DFT results

crystal, symmetry, case, method, remark, energy per atom referenced to the I-42m atomic arrangement [meV per atom]
NaMg2InSe4, Aem2, -, r²SCAN, -, 20.42
Hg3MgSe4, "Pmm2, No. 25", -, GGA-PBEsol, -, -2.392
Zn4S2SeTe, "Ama2, No. 40", -, GGA-PBEsol, doubtful: it relaxed to a cell whose proportions differ from the given one's by over 8%, 10.23
GaCuMg2Se4, "Ama2, No. 40", -, r²SCAN, -, 24.32
Na2InGaTe4, Amm2, -, PBEsol+D3(BJ), doubtful: it includes the strain energy of another functional's geometry, 5.683
HgLi2SiSe4, "Aem2, No. 39", -, SCAN+rVV10, doubtful: it includes the strain energy of another functional's geometry, 6.143
SnGa2MgN4, "Amm2, No. 38", -, PET-OMAD-S (machine-learned potential), -, 55.43
Ag2ZnSnS4, Ama2, -, WC, -, 8.931
Cd4AsSe2I, "Ama2, No. 40", -, GGA-PBEsol, -, 6.385
MgCu2Cl4, "Aem2, No. 39", -, HSE, doubtful: it includes the strain energy of another functional's geometry, 20.12
Hg2CdMgSe4, "Pmm2, No. 25", -, TM, doubtful: it includes the strain energy of another functional's geometry, -0.144
SnIn4Sb2Se, "Aem2, No. 39", -, WC, doubtful: it includes the strain energy of another functional's geometry, 14.62
HfTi2Pt4Sb4, Ama2, -, TPSS, doubtful: it includes the strain energy of another functional's geometry, -2.659
Ga4GeSb2Te, "Fmm2, No. 42", Fmm2 order, MN15, doubtful: it includes the strain energy of another functional's geometry, 11.01
Ga2MgGeN4, "Amm2, No. 38", -, HSE, -, 117.6
ZnHg3Te4, "Amm2, No. 38", -, HSEsol, doubtful: it includes the strain energy of another functional's geometry, 7.173
Bi4Mg2CaSrCs4, "C2, No. 5", -, sX-LDA, doubtful: it includes the strain energy of another functional's geometry, -8.738
Cu4Lu3YC4, "Pmm2, No. 25", -, HISS, doubtful: it includes the strain energy of another functional's geometry, -0.168
SnIn2MgAs4, "P1, No. 1", -, AM05, doubtful: it includes the strain energy of another functional's geometry, 6.803
SnCdCu2Te4, "Aem2, No. 39", -, HSE, doubtful: it includes the strain energy of another functional's geometry, 74.05